Relaxed structures from a DFT study of an Al vacancy near the interface of pseudomorphic Al0.5Ga0.5N on GaN(0001)

They can include metastable forms and reference structures, such as a clean host or a free molecule. Learned potentials proposed many of the starting structures, and made any amorphous part.

A periodic cell (Al39Ga120N160, charge +1), relaxed in HSE06:
319
Lattice="12.7344 0 0 0 11.0283 0 0 0 25.6158" pbc="T T T"
N 0.002 1.84 0.731
N 3.182 1.837 0.687
N 6.369 1.84 0.731
N 9.549 1.837 0.687
N 1.59 4.594 0.687
N 4.777 4.596 0.731
N 7.957 4.594 0.687
N 11.145 4.597 0.731
N 3.186 7.354 0.732
N 6.365 7.352 0.687
N 9.553 7.354 0.73
N 12.732 7.352 0.687
N 1.594 10.111 0.731
N 4.774 10.109 0.687
N 7.961 10.111 0.731
N 11.141 10.108 0.687
Ga 4.77 0.917 1.338
Ga 11.138 0.917 1.338
Ga 3.179 3.673 1.339
Ga 9.546 3.674 1.338
Ga 1.587 6.431 1.338
Ga 7.954 6.431 1.338
Ga 6.362 9.188 1.338
Ga 12.729 9.188 1.338
Ga 1.597 0.923 1.352
Ga 7.964 0.922 1.351
Ga 0.005 3.679 1.352
Ga 6.372 3.679 1.352
Ga 4.781 6.436 1.351
Ga 11.147 6.437 1.351
Ga 3.189 9.194 1.352
Ga 9.556 9.193 1.351
N 1.594 0.921 3.307
N 4.773 0.919 3.299
N 7.961 0.921 3.306
N 11.141 0.918 3.298
N 0.002 3.678 3.307
N 3.182 3.675 3.299
N 6.369 3.678 3.307
N 9.549 3.676 3.297
N 1.59 6.432 3.298
N 4.778 6.434 3.306
N 7.958 6.433 3.297
N 11.144 6.435 3.306
N 3.185 9.192 3.307
N 6.365 9.19 3.298
N 9.553 9.192 3.306
N 12.733 9.19 3.298
Ga -0.001 1.838 3.93
Ga 3.185 1.839 3.934
Ga 6.367 1.838 3.929
Ga 9.552 1.84 3.932
Ga 1.593 4.596 3.933
Ga 4.775 4.595 3.929
Ga 7.961 4.597 3.932
Ga 11.141 4.596 3.928
Ga 0.001 7.353 3.932
Ga 3.183 7.352 3.928
Ga 6.369 7.353 3.932
Ga 9.55 7.352 3.93
Ga 1.591 10.109 3.93
Ga 4.777 10.11 3.933
Ga 7.959 10.109 3.929
Ga 11.143 10.11 3.932
N 0 1.838 5.892
N 3.184 1.839 5.896
N 6.367 1.838 5.892
N 9.552 1.84 5.891
N 1.593 4.596 5.894
N 4.775 4.596 5.892
N 7.961 4.597 5.891
N 11.141 4.596 5.889
N 0 7.353 5.892
N 3.183 7.352 5.888
N 6.369 7.352 5.891
N 9.551 7.353 5.891
N 1.591 10.11 5.892
N 4.777 10.11 5.894
N 7.96 10.109 5.889
N 11.142 10.11 5.891
Ga 1.591 0.919 6.518
Ga 4.777 0.919 6.518
Ga 7.961 0.918 6.516
Ga 11.141 0.919 6.517
Ga 3.184 3.678 6.518
Ga 6.369 3.678 6.514
Ga 9.551 3.677 6.518
Ga 12.732 3.678 6.514
Ga 1.592 6.436 6.516
Ga 4.776 6.435 6.516
Ga 7.96 6.434 6.519
Ga 11.141 6.434 6.519
Ga 3.183 9.189 6.514
Ga 6.37 9.19 6.517
Ga 9.551 9.19 6.52
Ga 12.732 9.19 6.517
N 1.592 0.919 8.489
N 4.776 0.919 8.485
N 7.962 0.918 8.479
N 11.141 0.918 8.477
N 3.184 3.677 8.485
N 6.371 3.678 8.476
N 9.551 3.677 8.479
N 12.73 3.679 8.476
N 1.591 6.437 8.477
N 4.776 6.437 8.479
N 7.961 6.434 8.48
N 11.141 6.434 8.482
N 3.183 9.186 8.477
N 6.371 9.189 8.477
N 9.551 9.191 8.483
N 12.731 9.19 8.478
Ga 3.186 1.839 9.096
Ga 6.374 1.841 9.097
Ga 9.552 1.84 9.104
Ga 12.726 1.842 9.098
Ga 1.585 4.601 9.095
Ga 4.782 4.599 9.097
Ga 7.963 4.598 9.105
Ga 11.139 4.596 9.109
Ga 3.182 7.35 9.108
Ga 6.371 7.353 9.104
Ga 9.55 7.353 9.11
Ga 12.732 7.353 9.105
Ga 1.59 10.1 9.098
Ga 4.778 10.101 9.095
Ga 7.959 10.109 9.109
Ga 11.142 10.111 9.107
N 3.188 1.84 11.092
N 6.373 1.843 11.06
N 9.554 1.842 11.066
N 12.726 1.844 11.062
N 1.584 4.601 11.056
N 4.783 4.598 11.061
N 7.963 4.597 11.069
N 11.138 4.595 11.075
N 3.181 7.347 11.077
N 6.372 7.352 11.066
N 9.548 7.353 11.075
N 12.733 7.354 11.067
N 1.591 10.098 11.063
N 4.777 10.099 11.056
N 7.956 10.109 11.075
N 11.145 10.113 11.07
Ga 1.586 0.916 11.64
Ga 4.785 0.912 11.653
Ga 7.965 0.921 11.691
Ga 11.137 0.92 11.703
Ga 3.182 3.687 11.654
Ga 6.373 3.679 11.688
Ga 9.548 3.675 11.706
Ga 12.732 3.68 11.691
Ga 1.583 6.435 11.702
Ga 4.782 6.437 11.691
Ga 7.96 6.432 11.706
Ga 11.141 6.436 11.696
Ga 3.186 9.187 11.691
Ga 6.369 9.185 11.702
Ga 9.553 9.192 11.698
Ga 12.729 9.187 11.703
N 5.018 0.741 13.588
N 1.364 0.788 13.568
N 3.151 3.977 13.588
N 8.007 0.933 13.652
N 11.097 0.903 13.678
N 0.019 3.7 13.658
N 6.406 3.698 13.654
N 9.519 3.657 13.68
N 1.544 6.441 13.678
N 7.936 6.411 13.679
N 11.165 6.449 13.656
N 4.816 6.47 13.654
N 3.215 9.199 13.658
N 6.357 9.153 13.677
N 9.582 9.208 13.657
N 12.689 9.163 13.678
Al 9.55 1.842 14.265
Ga 6.431 1.87 14.298
Ga 12.676 1.875 14.303
Al 1.519 4.647 14.29
Ga 4.837 4.633 14.298
Al 7.97 4.599 14.264
Ga 11.126 4.605 14.279
Ga 3.184 7.34 14.279
Al 6.386 7.345 14.265
Ga 9.552 7.357 14.277
Al 12.711 7.355 14.265
Ga 1.591 10.039 14.302
Al 4.788 10.021 14.289
Ga 7.968 10.109 14.276
Al 11.136 10.111 14.263
N 9.516 1.821 16.16
N 0.017 1.858 16.243
N 6.403 1.858 16.241
N 1.548 4.581 16.169
N 4.811 4.617 16.241
N 7.925 4.575 16.161
N 11.168 4.611 16.238
N 6.338 7.331 16.161
N 12.695 7.332 16.161
N 3.211 7.367 16.237
N 9.578 7.369 16.236
N 1.615 10.114 16.243
N 4.742 10.078 16.168
N 7.987 10.127 16.235
N 11.107 10.092 16.161
N 3.149 1.818 16.428
Al 1.535 0.886 16.829
Ga 4.816 0.884 16.823
Al 7.973 0.919 16.811
Ga 11.116 0.909 16.818
Ga 3.173 3.729 16.823
Al 6.378 3.683 16.82
Ga 9.539 3.671 16.815
Al 12.73 3.682 16.822
Ga 1.575 6.441 16.82
Al 4.785 6.447 16.812
Ga 7.953 6.426 16.814
Al 11.141 6.435 16.809
Al 3.187 9.187 16.821
Ga 6.371 9.175 16.818
Al 9.554 9.191 16.805
Ga 12.708 9.175 16.818
N 1.615 0.933 18.71
N 7.993 0.938 18.7
N 0.031 3.696 18.706
N 6.401 3.696 18.704
N 4.809 6.454 18.7
N 11.175 6.452 18.699
N 3.216 9.208 18.705
N 9.584 9.21 18.697
N 4.751 0.896 18.775
N 11.108 0.9 18.77
N 3.151 3.667 18.775
N 9.518 3.657 18.769
N 1.557 6.417 18.77
N 7.927 6.414 18.768
N 6.337 9.17 18.769
N 12.699 9.171 18.77
Al 3.177 1.834 19.338
Al 9.543 1.836 19.346
Al 7.955 4.593 19.346
Ga 11.146 4.602 19.348
Al 6.363 7.347 19.346
Al 12.723 7.348 19.347
Ga 9.558 7.358 19.345
Al 4.771 10.098 19.35
Ga 7.969 10.114 19.347
Al 11.133 10.105 19.345
Ga 6.382 1.845 19.353
Ga 12.732 1.847 19.355
Al 1.579 4.596 19.351
Ga 4.789 4.605 19.353
Ga 3.192 7.354 19.351
Ga 1.597 10.104 19.355
N 3.148 1.818 21.227
N 9.515 1.818 21.233
N 1.556 4.576 21.235
N 7.924 4.575 21.233
N 6.332 7.332 21.233
N 12.698 7.332 21.233
N 4.74 10.088 21.234
N 11.107 10.089 21.232
N 0.029 1.856 21.305
N 6.398 1.856 21.304
N 4.806 4.613 21.304
N 11.172 4.613 21.302
N 3.213 7.369 21.303
N 9.581 7.37 21.3
N 1.621 10.126 21.304
N 7.989 10.127 21.301
Al 1.597 0.923 21.875
Ga 4.764 0.913 21.875
Al 7.965 0.922 21.878
Ga 11.13 0.912 21.877
Al 0.004 3.681 21.878
Ga 3.173 3.67 21.875
Al 6.373 3.68 21.878
Ga 9.54 3.67 21.876
Ga 1.58 6.428 21.878
Al 4.781 6.437 21.878
Ga 7.949 6.428 21.875
Al 11.146 6.437 21.876
Al 3.189 9.193 21.878
Ga 6.358 9.184 21.876
Al 9.556 9.193 21.876
Ga 12.721 9.184 21.877
N 1.627 0.94 23.766
N 4.741 0.9 23.828
N 7.994 0.94 23.767
N 11.108 0.9 23.83
N 0.035 3.697 23.768
N 3.15 3.656 23.828
N 6.402 3.697 23.768
N 9.517 3.657 23.829
N 1.558 6.414 23.83
N 7.925 6.414 23.829
N 4.81 6.454 23.768
N 11.178 6.454 23.767
N 3.219 9.211 23.768
N 6.333 9.171 23.829
N 9.586 9.211 23.767
N 12.7 9.171 23.83
Ga 0.006 1.841 24.398
Al 3.18 1.836 24.406
Ga 6.373 1.841 24.398
Al 9.547 1.836 24.407
Al 1.588 4.593 24.406
Ga 4.781 4.598 24.398
Al 7.955 4.594 24.406
Ga 11.148 4.599 24.398
Ga 3.189 7.356 24.399
Al 6.364 7.35 24.407
Ga 9.556 7.356 24.398
Al 12.73 7.35 24.407
Ga 1.597 10.113 24.398
Al 4.772 10.108 24.406
Ga 7.965 10.113 24.398
Al 11.138 10.107 24.407

A periodic cell (Al39Ga120N160, net moment 3 μB), relaxed in HSE06:
319
Lattice="12.7344 0 0 0 11.0283 0 0 0 25.6158" pbc="T T T"
N 0.002 1.839 0.727
N 3.181 1.837 0.682
N 6.368 1.839 0.727
N 9.548 1.837 0.683
N 1.59 4.594 0.682
N 4.777 4.596 0.726
N 7.956 4.594 0.683
N 11.144 4.597 0.728
N 3.185 7.354 0.727
N 6.365 7.352 0.683
N 9.552 7.354 0.728
N 12.732 7.351 0.683
N 1.593 10.111 0.727
N 4.773 10.109 0.682
N 7.96 10.111 0.728
N 11.14 10.108 0.683
Ga 1.596 0.922 1.348
Ga 4.77 0.917 1.335
Ga 7.963 0.922 1.348
Ga 11.137 0.917 1.335
Ga 0.005 3.679 1.348
Ga 3.178 3.673 1.334
Ga 6.371 3.679 1.348
Ga 9.545 3.674 1.335
Ga 1.586 6.43 1.334
Ga 4.78 6.436 1.348
Ga 7.954 6.431 1.335
Ga 11.147 6.437 1.349
Ga 3.188 9.194 1.348
Ga 6.361 9.188 1.335
Ga 9.555 9.194 1.349
Ga 12.729 9.188 1.335
N 1.594 0.921 3.304
N 4.773 0.918 3.295
N 7.961 0.921 3.304
N 11.141 0.918 3.296
N 0.002 3.678 3.304
N 3.181 3.675 3.295
N 6.369 3.678 3.304
N 9.549 3.676 3.295
N 1.589 6.433 3.295
N 4.777 6.435 3.303
N 7.957 6.433 3.296
N 11.144 6.435 3.304
N 3.185 9.192 3.303
N 6.365 9.19 3.295
N 9.553 9.192 3.304
N 12.732 9.19 3.296
Ga -0.001 1.838 3.931
Ga 3.185 1.839 3.934
Ga 6.366 1.838 3.93
Ga 9.552 1.839 3.933
Ga 1.593 4.596 3.933
Ga 4.774 4.595 3.93
Ga 7.96 4.597 3.933
Ga 11.141 4.596 3.93
Ga 0.001 7.353 3.934
Ga 3.183 7.352 3.929
Ga 6.368 7.353 3.933
Ga 9.55 7.353 3.931
Ga 1.591 10.109 3.931
Ga 4.776 10.11 3.934
Ga 7.958 10.109 3.93
Ga 11.143 10.11 3.934
N 0 1.838 5.89
N 3.184 1.839 5.892
N 6.367 1.838 5.889
N 9.552 1.839 5.891
N 1.592 4.596 5.891
N 4.775 4.596 5.889
N 7.961 4.597 5.891
N 11.142 4.596 5.889
N 0 7.353 5.891
N 3.183 7.352 5.888
N 6.368 7.353 5.891
N 9.551 7.353 5.891
N 1.591 10.11 5.89
N 4.776 10.11 5.892
N 7.96 10.11 5.889
N 11.143 10.11 5.892
Ga 1.592 0.919 6.524
Ga 4.776 0.92 6.523
Ga 7.96 0.919 6.523
Ga 11.143 0.92 6.524
Ga 3.184 3.677 6.523
Ga 6.368 3.677 6.52
Ga 9.552 3.677 6.524
Ga 12.733 3.677 6.521
Ga 1.592 6.435 6.523
Ga 4.775 6.435 6.522
Ga 7.96 6.434 6.524
Ga 11.142 6.434 6.524
Ga 0 9.191 6.524
Ga 3.183 9.189 6.521
Ga 6.369 9.191 6.523
Ga 9.551 9.191 6.525
N 1.592 0.92 8.486
N 4.777 0.919 8.482
N 7.961 0.919 8.482
N 11.143 0.919 8.481
N 3.184 3.677 8.482
N 6.37 3.678 8.478
N 9.552 3.677 8.481
N 12.732 3.678 8.479
N 1.592 6.436 8.48
N 4.776 6.436 8.481
N 7.96 6.435 8.482
N 11.142 6.434 8.485
N -0.001 9.191 8.481
N 3.183 9.188 8.48
N 6.37 9.19 8.48
N 9.551 9.192 8.486
Ga 3.186 1.84 9.11
Ga 6.37 1.84 9.11
Ga 9.553 1.84 9.115
Ga 12.731 1.84 9.113
Ga 1.589 4.598 9.108
Ga 4.779 4.597 9.11
Ga 7.962 4.597 9.114
Ga 11.141 4.596 9.118
Ga 0.001 7.354 9.116
Ga 3.183 7.351 9.119
Ga 6.369 7.354 9.115
Ga 9.55 7.354 9.119
Ga 1.592 10.106 9.113
Ga 4.777 10.106 9.109
Ga 7.958 10.11 9.119
Ga 11.144 10.112 9.117
N 3.19 1.841 11.08
N 6.37 1.842 11.066
N 9.555 1.841 11.072
N 12.732 1.842 11.07
N 1.588 4.597 11.062
N 4.78 4.595 11.066
N 7.963 4.598 11.072
N 11.139 4.596 11.079
N 3.181 7.346 11.081
N 0.001 7.355 11.072
N 6.371 7.354 11.071
N 9.549 7.354 11.079
N 1.593 10.104 11.071
N 4.776 10.104 11.062
N 7.956 10.11 11.08
N 11.147 10.114 11.076
Ga 1.601 0.924 11.686
Ga 4.775 0.919 11.695
Ga 7.961 0.924 11.705
Ga 11.143 0.922 11.718
Ga 0.002 3.679 11.703
Ga 3.183 3.675 11.695
Ga 6.371 3.678 11.7
Ga 9.549 3.676 11.715
Ga 1.586 6.43 11.716
Ga 4.78 6.432 11.705
Ga 7.958 6.434 11.715
Ga 11.143 6.437 11.705
Ga 0 9.191 11.718
Ga 3.187 9.189 11.704
Ga 6.364 9.189 11.717
Ga 9.553 9.195 11.707
N 1.411 0.815 13.598
N 4.979 0.765 13.609
N 3.152 3.93 13.609
N 8.006 0.939 13.66
N 11.099 0.906 13.686
N 0.017 3.701 13.662
N 6.408 3.699 13.659
N 9.519 3.66 13.685
N 1.543 6.434 13.686
N 7.935 6.413 13.685
N 4.819 6.465 13.661
N 11.166 6.451 13.661
N 3.214 9.194 13.663
N 6.352 9.154 13.686
N 9.581 9.21 13.663
N 12.692 9.163 13.686
Al 9.55 1.841 14.27
Ga 6.401 1.862 14.296
Ga 12.707 1.867 14.303
Al 1.543 4.622 14.289
Ga 4.814 4.612 14.297
Al 7.965 4.598 14.268
Ga 11.133 4.602 14.283
Ga 3.184 7.338 14.281
Al 6.38 7.346 14.27
Ga 9.552 7.358 14.281
Al 12.717 7.355 14.27
Ga 1.6 10.069 14.303
Al 4.777 10.053 14.288
Ga 7.962 10.114 14.279
Al 11.14 10.114 14.267
N 9.516 1.822 16.167
N 0.014 1.859 16.248
N 6.404 1.859 16.244
N 1.546 4.583 16.173
N 4.812 4.617 16.244
N 7.926 4.576 16.165
N 11.167 4.612 16.242
N 6.338 7.331 16.167
N 12.695 7.332 16.167
N 3.21 7.365 16.241
N 9.578 7.37 16.241
N 1.615 10.111 16.248
N 4.743 10.075 16.172
N 7.987 10.127 16.24
N 11.107 10.092 16.165
N 3.147 1.817 16.353
Al 1.57 0.906 16.798
Ga 4.78 0.904 16.79
Al 7.967 0.922 16.808
Ga 11.123 0.912 16.814
Ga 3.173 3.688 16.791
Al 6.374 3.68 16.813
Ga 9.539 3.671 16.813
Al 12.733 3.68 16.816
Ga 1.577 6.433 16.815
Al 4.782 6.44 16.808
Ga 7.951 6.426 16.812
Al 11.143 6.436 16.808
Al 3.187 9.188 16.814
Ga 6.363 9.18 16.814
Al 9.554 9.194 16.804
Ga 12.715 9.18 16.814
N 1.611 0.931 18.702
N 7.993 0.938 18.701
N 0.03 3.696 18.706
N 6.401 3.696 18.704
N 4.809 6.455 18.701
N 11.173 6.452 18.702
N 3.215 9.208 18.705
N 9.583 9.21 18.699
N 4.751 0.895 18.767
N 11.106 0.9 18.772
N 3.15 3.668 18.767
N 9.517 3.657 18.771
N 1.556 6.417 18.772
N 7.927 6.414 18.77
N 6.337 9.169 18.771
N 12.697 9.169 18.771
Ga 0.003 1.842 19.342
Al 3.176 1.834 19.313
Ga 6.374 1.841 19.339
Al 9.542 1.835 19.341
Al 1.584 4.593 19.339
Ga 4.782 4.601 19.339
Al 7.952 4.592 19.341
Ga 11.147 4.6 19.342
Al 6.361 7.348 19.34
Al 12.725 7.348 19.341
Ga 3.191 7.355 19.342
Ga 9.557 7.357 19.34
Ga 1.596 10.11 19.341
Al 4.77 10.104 19.338
Ga 7.966 10.114 19.34
Al 11.133 10.105 19.34
N 3.147 1.817 21.216
N 9.514 1.818 21.232
N 1.555 4.575 21.231
N 7.923 4.575 21.232
N 6.331 7.332 21.231
N 12.697 7.332 21.232
N 4.739 10.088 21.23
N 11.106 10.089 21.231
N 0.028 1.856 21.301
N 6.397 1.856 21.3
N 4.805 4.613 21.3
N 11.171 4.613 21.302
N 3.213 7.369 21.301
N 9.58 7.37 21.3
N 1.62 10.125 21.301
N 7.988 10.127 21.3
Al 1.597 0.923 21.864
Ga 4.761 0.914 21.861
Al 7.962 0.922 21.87
Ga 11.131 0.913 21.869
Al 0.004 3.679 21.869
Ga 3.172 3.667 21.862
Al 6.371 3.679 21.869
Ga 9.539 3.67 21.869
Ga 1.58 6.427 21.868
Al 4.78 6.436 21.87
Ga 7.948 6.428 21.869
Al 11.146 6.437 21.871
Al 3.188 9.193 21.869
Ga 6.356 9.184 21.868
Al 9.554 9.193 21.87
Ga 12.722 9.184 21.869
N 1.627 0.94 23.76
N 4.74 0.9 23.822
N 7.993 0.939 23.764
N 11.108 0.899 23.826
N 0.034 3.697 23.764
N 3.149 3.656 23.822
N 6.402 3.697 23.763
N 9.516 3.657 23.827
N 1.557 6.414 23.826
N 7.924 6.414 23.826
N 4.81 6.454 23.764
N 11.177 6.454 23.765
N 3.218 9.211 23.763
N 6.332 9.171 23.826
N 9.585 9.211 23.764
N 12.699 9.171 23.826
Ga 0.005 1.841 24.39
Al 3.179 1.836 24.398
Ga 6.371 1.841 24.39
Al 9.546 1.836 24.401
Al 1.588 4.593 24.399
Ga 4.779 4.598 24.39
Al 7.954 4.593 24.401
Ga 11.147 4.598 24.392
Ga 3.188 7.356 24.391
Al 6.363 7.35 24.4
Ga 9.555 7.356 24.392
Al 12.73 7.35 24.401
Ga 1.597 10.113 24.39
Al 4.771 10.108 24.399
Ga 7.963 10.113 24.392
Al 11.138 10.107 24.401

A periodic cell (Al39Ga120N160, net moment 1 μB), relaxed in HSE06:
319
Lattice="12.7344 0 0 0 11.0283 0 0 0 25.6158" pbc="T T T"
N 0.002 1.839 0.728
N 3.182 1.837 0.682
N 6.369 1.839 0.726
N 9.549 1.837 0.683
N 1.59 4.594 0.683
N 4.777 4.596 0.727
N 7.957 4.594 0.683
N 11.145 4.596 0.728
N 3.186 7.353 0.728
N 6.365 7.351 0.682
N 9.553 7.353 0.727
N 12.732 7.351 0.684
N 1.594 10.11 0.727
N 4.774 10.108 0.682
N 7.961 10.11 0.727
N 11.14 10.108 0.684
Ga 1.597 0.922 1.35
Ga 4.771 0.916 1.335
Ga 7.964 0.922 1.349
Ga 11.137 0.916 1.336
Ga 0.005 3.679 1.35
Ga 3.179 3.673 1.336
Ga 6.372 3.679 1.349
Ga 9.545 3.673 1.336
Ga 1.587 6.43 1.336
Ga 4.781 6.436 1.349
Ga 7.954 6.43 1.336
Ga 3.189 9.193 1.349
Ga 6.362 9.187 1.335
Ga 9.555 9.193 1.35
Ga 12.729 9.187 1.337
Ga 11.147 6.436 1.35
N 1.594 0.92 3.304
N 4.773 0.918 3.294
N 7.961 0.92 3.303
N 11.14 0.918 3.296
N 0.002 3.677 3.304
N 3.182 3.675 3.295
N 6.369 3.677 3.303
N 9.549 3.675 3.295
N 1.59 6.432 3.295
N 4.778 6.434 3.303
N 7.957 6.433 3.295
N 11.144 6.435 3.304
N 3.185 9.192 3.303
N 6.365 9.189 3.295
N 9.552 9.191 3.304
N 12.732 9.19 3.296
Ga -0.001 1.837 3.932
Ga 3.185 1.839 3.935
Ga 6.366 1.837 3.931
Ga 9.551 1.839 3.935
Ga 1.593 4.596 3.935
Ga 4.775 4.595 3.931
Ga 7.96 4.596 3.934
Ga 11.141 4.595 3.931
Ga 0.001 7.353 3.935
Ga 3.183 7.352 3.93
Ga 6.369 7.353 3.935
Ga 9.549 7.352 3.933
Ga 1.591 10.109 3.932
Ga 4.777 10.11 3.934
Ga 7.958 10.109 3.932
Ga 11.143 10.11 3.935
N -0.001 1.838 5.89
N 3.184 1.839 5.891
N 6.367 1.838 5.888
N 9.55 1.839 5.891
N 1.593 4.596 5.892
N 4.775 4.595 5.89
N 7.96 4.596 5.89
N 11.141 4.596 5.889
N -0.001 7.353 5.891
N 3.184 7.352 5.887
N 6.368 7.354 5.89
N 9.55 7.353 5.891
N 1.591 10.11 5.89
N 4.776 10.11 5.89
N 7.959 10.11 5.889
N 11.142 10.11 5.891
Ga 1.592 0.919 6.525
Ga 4.776 0.919 6.524
Ga 7.957 0.919 6.525
Ga 11.141 0.919 6.523
Ga 3.185 3.676 6.524
Ga 6.368 3.675 6.522
Ga 9.55 3.677 6.525
Ga 12.732 3.677 6.52
Ga 1.592 6.436 6.522
Ga 4.776 6.435 6.522
Ga 7.959 6.434 6.525
Ga 11.141 6.434 6.524
Ga 3.185 9.19 6.522
Ga 6.368 9.192 6.526
Ga 9.549 9.191 6.527
Ga 12.733 9.191 6.523
N 1.592 0.92 8.486
N 4.775 0.919 8.478
N 7.957 0.919 8.482
N 11.14 0.919 8.479
N 3.184 3.677 8.483
N 6.37 3.676 8.477
N 9.55 3.677 8.481
N 12.731 3.679 8.477
N 1.591 6.437 8.478
N 4.776 6.437 8.48
N 7.959 6.434 8.482
N 11.14 6.434 8.484
N 3.185 9.188 8.478
N 6.368 9.192 8.48
N 9.549 9.192 8.486
N 12.731 9.191 8.479
Ga 3.191 1.837 9.116
Ga 6.365 1.837 9.123
Ga 9.548 1.839 9.115
Ga 12.729 1.84 9.107
Ga 1.589 4.599 9.103
Ga 4.782 4.598 9.106
Ga 7.959 4.596 9.115
Ga 11.139 4.596 9.116
Ga -0.001 7.354 9.113
Ga 3.184 7.353 9.117
Ga 6.369 7.357 9.116
Ga 9.548 7.354 9.119
Ga 1.592 10.102 9.108
Ga 4.777 10.111 9.12
Ga 7.955 10.111 9.122
Ga 11.142 10.111 9.116
N 3.191 1.84 11.083
N 6.364 1.841 11.069
N 9.552 1.841 11.071
N 12.727 1.843 11.066
N 1.586 4.601 11.058
N 4.784 4.598 11.062
N 7.963 4.598 11.072
N 11.139 4.596 11.079
N 3.181 7.347 11.079
N -0.001 7.355 11.071
N 6.372 7.355 11.071
N 9.548 7.354 11.079
N 1.592 10.099 11.065
N 4.774 10.107 11.064
N 7.954 10.11 11.081
N 11.145 10.113 11.075
Ga 1.602 0.921 11.654
Ga 7.952 0.924 11.713
Ga 11.137 0.922 11.711
Ga 0.001 3.679 11.696
Ga 3.187 3.674 11.665
Ga 6.372 3.671 11.701
Ga 9.547 3.674 11.712
Ga 1.587 6.434 11.709
Ga 4.783 6.434 11.699
Ga 7.956 6.432 11.716
Ga 11.141 6.437 11.702
Ga 3.193 9.192 11.702
Ga 6.359 9.194 11.724
Ga 9.548 9.195 11.707
Ga 12.732 9.191 11.711
Ga 4.779 0.914 11.784
N 1.364 0.79 13.573
N 3.152 3.98 13.587
N 4.879 0.816 13.661
N 8.015 0.939 13.662
N 11.101 0.905 13.684
N 0.021 3.702 13.662
N 6.412 3.691 13.659
N 9.525 3.658 13.684
N 1.547 6.441 13.683
N 7.937 6.406 13.686
N 4.82 6.463 13.658
N 11.168 6.45 13.66
N 6.355 9.144 13.689
N 3.222 9.196 13.662
N 9.583 9.208 13.663
N 12.692 9.163 13.683
Ga 6.346 1.816 14.267
Al 9.543 1.839 14.267
Ga 12.683 1.874 14.304
Al 1.526 4.644 14.289
Ga 4.84 4.617 14.291
Al 7.965 4.588 14.265
Ga 11.128 4.604 14.28
Ga 3.196 7.349 14.277
Al 6.383 7.35 14.267
Ga 9.549 7.357 14.277
Al 12.716 7.357 14.266
Ga 1.608 10.047 14.296
Al 4.79 10.121 14.259
Ga 7.955 10.117 14.27
Al 11.137 10.111 14.264
N 9.521 1.822 16.167
N 0.017 1.857 16.248
N 6.408 1.856 16.242
N 1.549 4.581 16.171
N 4.813 4.614 16.241
N 7.929 4.573 16.165
N 11.171 4.611 16.241
N 6.341 7.326 16.167
N 12.697 7.331 16.165
N 3.213 7.364 16.24
N 9.58 7.367 16.239
N 1.617 10.112 16.244
N 4.748 10.073 16.17
N 7.99 10.125 16.238
N 11.11 10.091 16.164
N 3.144 1.819 16.44
Al 1.54 0.886 16.823
Ga 4.813 0.886 16.788
Al 7.967 0.921 16.799
Ga 11.118 0.909 16.815
Ga 3.178 3.724 16.814
Al 6.38 3.671 16.807
Ga 9.54 3.669 16.811
Al 12.733 3.681 16.819
Ga 1.58 6.44 16.814
Al 4.787 6.442 16.806
Ga 7.953 6.423 16.809
Al 11.143 6.434 16.806
Al 3.197 9.189 16.809
Ga 6.366 9.178 16.805
Al 9.553 9.192 16.8
Ga 12.714 9.176 16.812
N 1.613 0.93 18.712
N 7.996 0.937 18.698
N 0.033 3.695 18.707
N 6.402 3.695 18.701
N 4.811 6.452 18.7
N 11.176 6.451 18.7
N 3.217 9.206 18.703
N 9.586 9.208 18.697
N 4.751 0.895 18.768
N 11.109 0.899 18.772
N 3.151 3.667 18.775
N 9.52 3.656 18.771
N 1.558 6.416 18.771
N 7.929 6.412 18.769
N 6.339 9.168 18.768
N 12.7 9.169 18.77
Ga 0 1.844 19.349
Al 3.181 1.831 19.326
Ga 6.379 1.841 19.337
Al 9.543 1.833 19.34
Al 1.582 4.595 19.345
Ga 4.79 4.602 19.343
Al 7.954 4.591 19.339
Ga 11.147 4.601 19.343
Al 6.365 7.348 19.337
Al 12.726 7.347 19.341
Ga 3.194 7.354 19.341
Ga 9.558 7.357 19.338
Ga 1.6 10.102 19.346
Al 4.773 10.101 19.336
Ga 7.968 10.113 19.336
Al 11.134 10.103 19.34
N 3.148 1.817 21.222
N 9.516 1.817 21.231
N 1.556 4.575 21.233
N 7.925 4.574 21.231
N 6.333 7.33 21.23
N 12.699 7.331 21.232
N 4.741 10.086 21.229
N 11.108 10.088 21.231
N 0.029 1.855 21.304
N 6.398 1.855 21.298
N 4.807 4.612 21.301
N 11.172 4.612 21.302
N 3.214 7.368 21.3
N 9.582 7.369 21.299
N 1.622 10.124 21.302
N 7.99 10.126 21.298
Al 1.598 0.922 21.868
Ga 4.765 0.912 21.864
Al 7.964 0.92 21.869
Ga 11.13 0.911 21.871
Al 0.004 3.679 21.873
Ga 3.174 3.668 21.866
Al 6.374 3.677 21.869
Ga 9.54 3.669 21.87
Ga 1.582 6.427 21.871
Al 4.782 6.435 21.871
Ga 7.949 6.426 21.868
Al 11.147 6.436 21.871
Al 3.191 9.191 21.87
Ga 6.358 9.183 21.866
Al 9.555 9.192 21.869
Ga 12.723 9.183 21.871
N 1.628 0.939 23.762
N 4.741 0.899 23.822
N 7.994 0.939 23.763
N 11.109 0.898 23.827
N 0.035 3.696 23.765
N 3.15 3.655 23.824
N 6.403 3.696 23.763
N 9.517 3.656 23.826
N 1.558 6.413 23.827
N 7.925 6.413 23.825
N 4.811 6.453 23.764
N 11.178 6.453 23.764
N 3.219 9.21 23.764
N 6.334 9.17 23.824
N 9.586 9.21 23.763
N 12.7 9.17 23.827
Ga 0.006 1.84 24.393
Al 3.181 1.835 24.4
Ga 6.372 1.84 24.391
Al 9.547 1.835 24.402
Al 1.589 4.592 24.401
Ga 4.781 4.597 24.392
Al 7.955 4.593 24.401
Ga 11.148 4.598 24.394
Al 6.364 7.35 24.401
Al 12.731 7.35 24.402
Ga 3.19 7.355 24.393
Ga 9.556 7.355 24.393
Ga 1.598 10.112 24.392
Al 4.772 10.107 24.4
Ga 7.964 10.112 24.392
Al 11.139 10.106 24.402
